Calculated properties

Calculations on the SiH(SiH3)F-H + H2O2 reaction (aqueous Si-H oxidation, cluster model of Si) (multistep oxidation in 1 M etchant with 3 extra explicit solvent waters) with ωB97M-V/SMD//B3LYP-D4 (remark: this method missed its lab check) yield a Gibbs energy change ΔG for forming the prereaction complex from the separated reactants at 25 °C of 23.2 kJ/mol, a ΔG(separated reactants → intermediate adduct) at 25 °C of 46.3 kJ/mol, a free energy of the second transition state (H–O bond forming, Si–H and O–O bonds breaking, hydrogen transfer) with respect to the isolated reactants at 25 °C of 112.2 kJ/mol and a G(product complex) − G(separated reactants) at 25 °C of -421.8 kJ/mol.
With r2SCAN-D4/SMD//B3LYP-D4, we obtain for the attack of HF2⁻, accompanied by NH4⁺, that cleaves the Si–O bond of Si(OSiH3)3-OSiH3 (a molecular model of SiO2) in water (explicit solvation by 3 extra waters, 1 molar etchant in preassociated form, associative channel) (remark: this method missed its lab check) a Gibbs energy change ΔG for forming the prereaction complex from the separated reactants at 25 °C of 32.4 kJ/mol, an activation free energy from the separated reactants to the first transition state (Si–F bond formation) at 25 °C of 51.4 kJ/mol, a ΔG(separated reactants → intermediate adduct) at 25 °C of 35.2 kJ/mol, a Gibbs free energy of TS2 (Si–O bond cleavage with 2 H transfers) relative to the separated reactants at 25 °C of 52.5 kJ/mol and a G(product complex) − G(separated reactants) at 25 °C of 15.9 kJ/mol.
Calculations on the HCl-assisted oxidation by H2O2 in water of the Ge-Si bond in a GeH(SiH3)(OH)-SiH3 cluster representing SiGe (stepwise oxidation by 1 molar preassociated etchant with 3 added explicit waters) with r2SCAN-D4/SMD//B3LYP-D4 (remark: this method missed its lab check) yield a Gibbs energy change ΔG for forming the prereaction complex from the separated reactants at 25 °C of 9.7 kJ/mol, a ΔG_TS1 vs. isolated reactants (Si–O bond making plus 2 H transfers, T = 25 °C) of 65.9 kJ/mol, a relative Gibbs free energy of Int1 (bond unbroken, 25 °C, separated reactants = 0) of 58.8 kJ/mol, a ΔG_TS2 relative to the free reactants (Ge-Si breaking, T = 25 °C) of 75.1 kJ/mol, a ΔG of IM2 relative to isolated reactants at 25 °C (bond broken, vacated site empty) of 52.5 kJ/mol and a Gibbs energy of the third transition state relative to the separated reactants (Ge-O forms, O-O breaks and H transfer, 25 °C) of 74.6 kJ/mol.
Calculations on F⁻ attack on a WO2(OH)-OWO2OH cluster representing WO3 with W–O bond rupture in aqueous medium (3 additional explicit water molecules, 1 M etchant, pathway in which the metal first binds the incoming group) with r2SCAN-D4/SMD//B3LYP-D4 (remark: this method missed its lab check; includes the metal's uptake of water; the metal may hold too few waters; forms with a further bridge, which can be much lower, were left out) yield a Gibbs energy change ΔG for forming the prereaction complex from the separated reactants at 25 °C of -58.2 kJ/mol, an activation free energy from the separated reactants to the first transition state (W–F bond formation) at 25 °C of -48.1 kJ/mol, a Gibbs energy with respect to the infinitely separated reactants of the intermediate with the bond intact and a new group other than water coordinated to the metal at 25 °C of -85.4 kJ/mol and a G(product complex) − G(separated reactants) at 25 °C of -62.8 kJ/mol.
With ωB97M-V/C-PCM//B3LYP-D4, we obtain for Ge–Ge bond scission in the Ge model cluster GeH2(GeH3)–GeH3 by F⁻(aq) (adduct-free direct pathway, 1 M etchant, 6 added explicit waters) (remark: this method missed its lab check) a Gibbs energy change ΔG for forming the prereaction complex from the separated reactants at 25 °C of 42.8 kJ/mol, a Gibbs free energy of Int-1 referenced to reactants at infinite separation, after bond cleavage with a new group on the center, T = 25 °C of 137.7 kJ/mol, a ΔG of the second intermediate vs. separated reactants (bond broken, new group bound to the center, 25 °C) of 127.9 kJ/mol, a free energy of the H-transfer transition state TS3 relative to the isolated reactants at 25 °C of 143.6 kJ/mol and a G(product complex) − G(separated reactants) at 25 °C of 61.1 kJ/mol.
Calculations on Si-O scission by HF with HCl (aqueous, SiO2 modeled as the cluster Si(OH)F2-OSi(OH)3) (explicit solvation by 3 extra waters, 1 molar etchant in preassociated form, associative channel) with ωB97M-V/C-PCM//B3LYP-D4 (remark: this method missed its lab check) yield a Gibbs energy change ΔG for forming the prereaction complex from the separated reactants at 25 °C of 21.0 kJ/mol, an activation free energy from the separated reactants to the first transition state (Si–F bond formation) at 25 °C of 36.1 kJ/mol, a free energy of intermediate 1 (adduct) at 25 °C with respect to the separated reactants of 18.7 kJ/mol, a free energy of the hydrogen-transfer transition state TS2 with respect to the isolated reactants at 25 °C of 29.8 kJ/mol, a ΔG(separated reactants → adduct Int2) at 25 °C of 28.4 kJ/mol and a Gibbs energy ΔG of the Si–O bond-breaking transition state TS3 at 25 °C referenced to infinitely separated reactants of 32.6 kJ/mol.
Calculations on the aqueous SiF3-CH2SiH3 + H3PO4 reaction (Si-C cleavage, SiC or SiCO cluster model) (associative attack at 1 molar etchant, with 3 more water molecules included explicitly) with ωB97M-V/SMD//B3LYP-D4 (remark: this method missed its lab check) yield a Gibbs energy change ΔG for forming the prereaction complex from the separated reactants at 25 °C of 31.2 kJ/mol, a Gibbs energy of the first transition state relative to the separated reactants (2 Si-O bonds form, 25 °C) of 77.6 kJ/mol, a ΔG(separated reactants → intermediate adduct) at 25 °C of 53.4 kJ/mol, a ΔG_TS2 relative to the free reactants (Si-C breaking with H transfer, T = 25 °C) of 149.5 kJ/mol and a G(product complex) − G(separated reactants) at 25 °C of -58.9 kJ/mol.
With ωB97M-V/SMD//B3LYP-D4, we obtain for hydrolytic cleavage of the Si-P linkage of Si(OH)3-PH2 in water (cluster model of P-doped Si) (model with 3 extra explicit waters, reacting associatively in pure water) (remark: this method missed its lab check) a Gibbs energy change ΔG for forming the prereaction complex from the separated reactants at 25 °C of 12.6 kJ/mol, an activation free energy from the separated reactants to the first transition state (Si–O bond formation) at 25 °C of 53.9 kJ/mol, a free energy of intermediate 1 (adduct) at 25 °C with respect to the separated reactants of 50.8 kJ/mol, a free-energy change from the separated reactants to the second transition state (Si–P bond scission accompanied by hydrogen transfer) at 25 °C of 86.9 kJ/mol, a ΔG of the second intermediate vs. separated reactants (bond broken, new group bound to the center, 25 °C) of 59.7 kJ/mol and a free energy of the H-transfer transition state TS3 relative to the isolated reactants at 25 °C of 68.5 kJ/mol.